bilayer of GaSe-type GaInS2 (S-Ga-In-S from the bottom) on GaSe in AbbA CaaC stacking, site order bottom to top, uppercase = anion, coherently strained layers
functional: HSE06-D3(BJ) on r2SCAN+rVV10 geometries
remark: not checked against measurements; sensitive to the layer spacing, which this method didn't relax
ΔE_stack w.r.t. AbbA BccB: 0.97 meV per unit cell